Within r2SCAN, Te-site B (B$_{\mathrm{Te}}$) in CdI2-type PdTe$_{2}$ (1 in 18) is found to have a substitution energy E$_{sub}$ of 2.8 eV.
intermetallic Y$_{3}$Cu$_{2}$In$_{3}$ [P31m, No. 157] was studied in r2SCAN+SOC, where its density of states N(E) averaged over approximately E$_{F}$ ± 0.4 eV equals 0.596 states/eV per atom.
Ti-site W (W$_{\mathrm{Ti}}$) in intermetallic TiFe$_{4}$Au [F$\bar{4}$3m, No. 216] (1 in 4) was studied in r2SCAN (remark: doubtful), where its density of states N(E) averaged over approximately E$_{F}$ ± 0.4 eV equals 0.709 states/eV per atom, its near-E$_{F}$ spin polarization equals -41.15 %, its total spin moment per cell equals 35.43 μB and its maximum local spin moment equals 2.668 μB.
The (001) surface of TlO4Br [Pnma] (11.4 Å film) was studied in r2SCAN+rVV10, where its EA equals 4.2 eV.
Within HSE06, In-site Tl (Tl$_{\mathrm{In}}$) in indium chromium oxide InCrO$_{2}$ [R$\bar{3}$m, No. 166] (1 in 7) is found to have a density of states N(E) averaged over approximately E$_{F}$ ± 0.4 eV of 0.040 states/eV per atom, a near-E$_{F}$ spin polarization of -2.25 %, a total spin moment per cell of 21 μB and a maximum local spin moment of 2.640 μB.
A (100) slab of intermetallic WPt$_{5}$ [Cmmm, No. 65] (3.9 Å film) was studied in PBEsol, where its work function Φ equals 5.5 eV.
A (010) slab of intermetallic Ru$_{3}$Pt$_{2}$Ni [Cm, No. 8] (5.4 Å film) was studied in PBEsol (remark: doubtful), where its E$_{surf}$ equals 3.0 J/m2.
Pb5 S1 Se2 Te2 [Immm, No. 71] was studied in PBEsol, where its elastic Debye temperature θ$_{D}$ equals 184.9 K.
Within PBEsol, the hafnium molybdenum nitride Hf$_{5}$MoN$_{6}$ [P$\bar{6}$2m, No. 189] is found to have a bulk elastic modulus of 286 GPa.
A (100) slab of scandium indium gallium nitride Sc$_{2}$In$_{2}$GaN$_{5}$ [C2/m, No. 12] (4.6 Å film) was studied in HSE12+SOC (remark: doubtful: it includes the strain energy of another functional's geometry), where its E$_{surf}$ equals 2.9 J/m2.
the aluminum bismuth oxide AlBiO$_{4}$ [Cmmm, No. 65] was studied in HSE06, where its theoretical band-gap energy equals 1.6 eV.
Ga-site Ge (Ge$_{\mathrm{Ga}}$) in intermetallic Sc$_{4}$RuCu$_{2}$Ga [R$\bar{3}$m, No. 166] (1 in 4) was studied in r2SCAN+SOC, where its density of states N(E) averaged over approximately E$_{F}$ ± 0.4 eV equals 0.565 states/eV per atom.
Within r2SCAN, the niobium iron germanide NbFeGe [Pnma, No. 62] is found to have a lattice parameter a of 6.288 angstrom, a b-axis length of 3.846 angstrom, a lattice parameter c of 7.001 angstrom, a mass density of 8.684 g/cm³, a nearest-neighbor distance averaged over all atoms of 2.451 angstrom and a shortest interatomic distance of 2.346 angstrom.
A (100) slab of C2 N2 Nb3 Ti1 [I4/mmm, No. 139] (4.4 Å film) was studied in r2SCAN, where its density of states N(E) averaged over approximately E$_{F}$ ± 0.2 eV equals 0.430 states/eV per atom.
N-site S (S$_{\mathrm{N}}$) (next to 2 Al and 2 Ga) in yttrium gallium aluminum nitride YGa$_{2}$AlN$_{4}$ [Pmm2, No. 25] (25% S) was studied in r2SCAN, where its lattice parameter a equals 3.467 angstrom, its b-axis length equals 6.902 angstrom, its lattice parameter c equals 5.008 angstrom, its average of the 4 shortest interatomic distances from the doping site equals 2.470 angstrom and its atomic volume change ΔΩ/Ω$_{0}$ equals 19.57 %.
A neutral Pd vacancy in V3Mo2Pd [P4/mmm] (24-atom cell) was studied in r2SCAN+SOC, where its density of states N(E) averaged over approximately E$_{F}$ ± 0.4 eV equals 0.903 states/eV per atom.
Within PBEsol, a (010) slab of intermetallic BaCaZn [C2/m, No. 12] (8.9 Å film) is found to have an E$_{surf}$ of 0.5 J/m2.
Neutral interstitial S (S$_{\mathrm{i}}$) in ordered Mg$_{0.375}$Zn$_{0.625}$S [P3m1, No. 156] (48-atom cell) was studied in DD-r2SCANH, where its theoretical maximum gap around the Fermi energy equals 3.420 eV and its theoretical ε(lowest unoccupied) − ε(highest occupied) equals 3.420 eV.
The (010) surface of BeZnSe2 [Pmc21] (19.8 Å film) was studied in r2SCAN, where its EA equals 2.9 eV.
the lanthanum tantalum silicide LaTaSi$_{3}$ [P6$_{3}$/mmc, No. 194] was studied in PBEsol, where its bulk elastic modulus equals 129 GPa.
Al-site Si (Si$_{\mathrm{Al}}$) (next to 1 As, 1 Ga and 2 P) in Al3 As3 Ga5 P5 [P1, No. 1] (1 in 6) was studied in LDA (remark: doubtful: it includes the strain energy of another functional's geometry), where its substitution energy E$_{sub}$ equals 1.0 eV.
Within PBEsol, intermetallic W$_{2}$Pt$_{3}$Pd [Pmm2, No. 25] (remark: without LO-TO splitting) is found to have a highest-frequency Γ mode without LO–TO splitting of 212 cm^-1.
A neutral P vacancy (V$_{\mathrm{P}}$) (site 5 of 6) in indium gallium aluminum phosphide In$_{3}$GaAl$_{2}$P$_{6}$ [Cm, No. 8] (36-atom cell, from the pure elements) was studied in PBEsol, where its formation energy E$_{f}$ equals 2.6 eV.
A (010) slab of yttrium hafnium nitride Y$_{2}$Hf$_{2}$N$_{3}$ [C2/m, No. 12] (8.4 Å film) was studied in r2SCAN+SOC, where its theoretical band-gap energy equals 0.0 eV.